r2SCAN meta-GGA run on P21/c HfO₂ with 18.8% of the cations replaced by Dy, charge-balanced by O vacancies at 4.69% site concentration, zero stress, one Hf₂₆Dy₆O₆₁ special quasirandom structure (SQS) (remark: not checked against measurements; the polar phase is strongly distorted) finished: energy relative to the polar o-phase (Pca2_1) = -17.1 meV per formula unit
r2SCAN meta-GGA run on wurtzite GaN, scandium–vacancy complex (Sc_Ga–V_Ga), total magnetic moment 3 μB for q = 0 and 2 μB for q = -1 (remark: the spin is unsure; such barriers missed their lab check, and real ones can be far lower) finished: nonradiative electron capture barrier in the Marcus approximation, charge state 0 before capture = 0.79 eV, Marcus barrier for hole capture in charge state -1 = 0.13 eV